Simulation summary

Formula	Symmetry	Case	Method	Remark	Substitution energy [eV]
NbRh	P4/mmm, No. 123	sodium atom occupying a niobium lattice site (Na_Nb), on 1 of 16 sublattice sites	r²SCAN+rVV10	doubtful	2.39
Ba3LaSn2O9	P-3m1, No. 164	gallium atom occupying a tin lattice site (Ga_Sn), on 1 of 4 sublattice sites	r²SCAN+SOC	-	1.87
NiAs-type TiSe	P63/mmc	Ru substituting for Ti, 1 in 18	PET-OMat-S (machine-learned potential)	-	2.36
RbKPdBr4	Pmmm	Ba substituting for Rb, 1 in 8	HSE06 hybrid DFT	-	-1.66
InGa5N2As4	Pm, No. 6	selenium atom occupying an arsenic lattice site (Se_As) (site 3 of 4), on 1 of 8 sublattice sites	r2SCAN meta-GGA	-	-0.26
MgTiCu4In2	P4/mmm, No. 123	scandium atom occupying a titanium lattice site (Sc_Ti), on 1 of 4 sublattice sites	HSE06 hybrid DFT	doubtful: it includes the strain energy of another functional's geometry	-0.84
La3Ir2	R-3	Ba substituting for La (14-fold site), 1 in 18	optB88-vdW	doubtful: it includes the strain energy of another functional's geometry	0.85
Ir	I4/mmm, No. 139	substitutional rhenium (Re_Ir), on 1 of 36 sublattice sites	r²SCAN+D3(BJ)-ATM+SOC	-	-0.65
Rb2VF4	I4/mmm, No. 139	cesium atom occupying a rubidium lattice site (Cs_Rb), on 1 of 8 sublattice sites	HSE06 hybrid DFT	doubtful: it includes the strain energy of another functional's geometry	0.12
LiSc2RuO6	P21/c, No. 14	calcium atom occupying a scandium lattice site (Ca_Sc), on 1 of 8 sublattice sites	r2SCAN meta-GGA	not the ground state	3.07
LaPdSi	P63/mmc	Sn substituting for Si, 1 in 8	DFT (PBEsol)	-	0.33
Co2Al5	P63/mmc, No. 194	ruthenium atom occupying an aluminum lattice site (Ru_Al) (next to 6 Al and 6 Co), on 1 of 20 sublattice sites	MACE-MPA-0 (machine-learned potential)	-	0.45
Sr2AgGa4Ge3	C222, No. 21	silicon atom occupying a germanium lattice site (Si_Ge) (4-fold site), on 1 of 9 sublattice sites	DFT (PBEsol)	-	0.27
Ba8Bi5Te	I-4	Mn substituting for Bi (site 2 of 2), 1 in 10	DFT (PBEsol)	-	4.05
L12 Ni3Fe	Pm-3m, No. 221	lead atom occupying a nickel lattice site (Pb_Ni), on 1 of 24 sublattice sites	PET-OMat-S (machine-learned potential)	-	2.13
LaPd4Ga	Cmmm, No. 65	zinc atom occupying a gallium lattice site (Zn_Ga), on 1 of 6 sublattice sites	DFT (PBEsol)	-	0.58